Simulation summary

C-for-Si substitution in the near-interface region of SiO$_{2}$ on polar-oriented 4H-SiC, 0.9 Å into the amorphous SiO2 from interface 2, the C face, (000-1), of 4H-SiC against SiO2, at a site bonded to 1 C + 3 O; DFT (r2SCAN) (remark: one site in one model; shallow levels aren't counted); most stable charge state from the VBM to the CBM of 4H-SiC: 0.00 e